Simulation summary

According to DFT-r2SCAN, NaAgY2S4 (space group R-3m) has a hole effective mass in the heaviest direction of 1.43 m0, a separation ΔE between the top valence band and the next lower band at the hole band edge of 0.00 eV and a hole Fermi surface complexity factor of 8.0.

According to DFT-r2SCAN, the lead copper oxide PbCu₂O₂ (space group C2/c, no. 15) has a hole effective mass in the heaviest direction of 5.11 m0, a separation ΔE between the top valence band and the next lower band at the hole band edge of 0.28 eV, a minimum energy separation to the next conduction band for states near the CBM of 0.89 eV and a minimum splitting between the top two valence bands near the VBM of 0.17 eV.

At the DFT-r2SCAN level, K₂TiB₂O₆ (space group R-3m, no. 166) shows a hole effective mass in the heaviest direction of 44.73 m0, a separation ΔE between the top valence band and the next lower band at the hole band edge of 0.48 eV, a minimum energy separation to the next conduction band for states near the CBM of 0.45 eV and a minimum splitting between the top two valence bands near the VBM of 0.41 eV.

At the r2SCAN+rVV10 level, the cesium copper chloride CsCu₂Cl₃ (space group Cmcm, no. 63) shows a hole effective mass in the heaviest direction of 44.82 m0, a separation ΔE between the top valence band and the next lower band at the hole band edge of 0.12 eV, a minimum energy separation to the next conduction band for states near the CBM of 1.56 eV, a minimum splitting between the top two valence bands near the VBM of 0.00 eV, an absolute CBM offset between spin channels of 0.00 eV and a magnitude of the exchange splitting of the valence band edge of 0.00 eV.

According to DFT-r2SCAN, the thallium copper zirconium selenide TlCuZrSe₃ (space group Cmcm, no. 63) has a hole effective mass in the heaviest direction of 32.71 m0, a separation ΔE between the top valence band and the next lower band at the hole band edge of 0.31 eV, a minimum energy separation to the next conduction band for states near the CBM of 0.00 eV, a minimum splitting between the top two valence bands near the VBM of 0.24 eV, an absolute CBM offset between spin channels of 0.00 eV and a magnitude of the exchange splitting of the valence band edge of 0.00 eV.

At the DFT-r2SCAN level, inverse spinel SnMg₂O₄ (space group Imma, no. 74) (remark: or more) shows a hole effective mass in the heaviest direction of 50 m0.

According to r2SCAN+rVV10, Sr3SnS4 (space group Pm-3m) has a hole effective mass in the heaviest direction of 0.08 m0, a separation ΔE between the top valence band and the next lower band at the hole band edge of 2.51 eV, a minimum energy separation to the next conduction band for states near the CBM of 0.00 eV, a minimum splitting between the top two valence bands near the VBM of 2.42 eV and a mean effective mass m* of the heavier charge carrier of 0.24 m0.

According to DFT-r2SCAN, NaGe₃P₃ (space group Pmc2₁, no. 26) has a hole effective mass in the heaviest direction of 1.70 m0, a separation ΔE between the top valence band and the next lower band at the hole band edge of 0.45 eV, a minimum energy separation to the next conduction band for states near the CBM of 0.58 eV, a minimum splitting between the top two valence bands near the VBM of 0.00 eV, an absolute CBM offset between spin channels of 0.00 eV and a magnitude of the exchange splitting of the valence band edge of 0.00 eV.

According to r2SCAN+rVV10, the barium silver selenide BaAg₂Se₂ (space group P6₃/mmc, no. 194) has a hole effective mass in the heaviest direction of 1.81 m0, a separation ΔE between the top valence band and the next lower band at the hole band edge of 0.54 eV, a minimum energy separation to the next conduction band for states near the CBM of 0.78 eV, a minimum splitting between the top two valence bands near the VBM of 0.44 eV, an absolute CBM offset between spin channels of 0.00 eV and a magnitude of the exchange splitting of the valence band edge of 0.00 eV.

At the DFT-r2SCAN level, Tl3AsO4 (space group P63) shows a hole effective mass in the heaviest direction of 2.39 m0, a separation ΔE between the top valence band and the next lower band at the hole band edge of 0.23 eV, a minimum energy separation to the next conduction band for states near the CBM of 0.65 eV and a minimum splitting between the top two valence bands near the VBM of 0.01 eV.

At the DFT-r2SCAN level, the calcium tin iodide CaSnI₄ (space group Pmm2, no. 25) shows a hole effective mass in the heaviest direction of 1.00 m0, a separation ΔE between the top valence band and the next lower band at the hole band edge of 0.85 eV, a minimum energy separation to the next conduction band for states near the CBM of 1.23 eV, a minimum splitting between the top two valence bands near the VBM of 0.69 eV, an absolute CBM offset between spin channels of 0.00 eV and a magnitude of the exchange splitting of the valence band edge of 0.00 eV.

At the r2SCAN+rVV10 level, Pb3SnSe3Br2 (space group P3m1) shows a hole effective mass in the heaviest direction of 0.96 m0, a separation ΔE between the top valence band and the next lower band at the hole band edge of 0.72 eV, a minimum energy separation to the next conduction band for states near the CBM of 0.65 eV, a minimum splitting between the top two valence bands near the VBM of 0.45 eV and a hole effective mass averaged in the layer plane of 0.25 m0.

At the r2SCAN+rVV10 level, cotunnite-type BaH₂ shows a hole effective mass in the heaviest direction of 5.88 m0, a separation ΔE between the top valence band and the next lower band at the hole band edge of 0.28 eV, a minimum energy separation to the next conduction band for states near the CBM of 0.00 eV, a minimum splitting between the top two valence bands near the VBM of 0.00 eV, a mean effective mass m* of the heavier charge carrier of 1.45 m0 and an electron–hole mass asymmetry (larger mean mass divided by smaller) of 2.27.

According to r2SCAN+rVV10, the lithium strontium antimonide LiSrSb (space group Pnma, no. 62) has a hole effective mass in the heaviest direction of 0.79 m0, a separation ΔE between the top valence band and the next lower band at the hole band edge of 0.14 eV, a minimum energy separation to the next conduction band for states near the CBM of 0.45 eV, a minimum splitting between the top two valence bands near the VBM of 0.07 eV, a mean effective mass m* of the heavier charge carrier of 0.43 m0 and a contrast between the preferred directions of electrons and holes of 18.2.

According to DFT-r2SCAN, perovskite CrTlO₃ has a hole effective mass in the heaviest direction of 8.07 m0, a separation ΔE between the top valence band and the next lower band at the hole band edge of 0.06 eV, a minimum energy separation to the next conduction band for states near the CBM of 1.65 eV, a minimum splitting between the top two valence bands near the VBM of 0.00 eV, an absolute CBM offset between spin channels of 0.00 eV and a magnitude of the exchange splitting of the valence band edge of 0.00 eV.

According to r2SCAN+rVV10, the cesium yttrium mercury selenide CsYHgSe₃ (space group Cmcm, no. 63) has a hole effective mass in the heaviest direction of 4.62 m0, a separation ΔE between the top valence band and the next lower band at the hole band edge of 0.13 eV, a minimum energy separation to the next conduction band for states near the CBM of 0.73 eV and a minimum splitting between the top two valence bands near the VBM of 0.06 eV.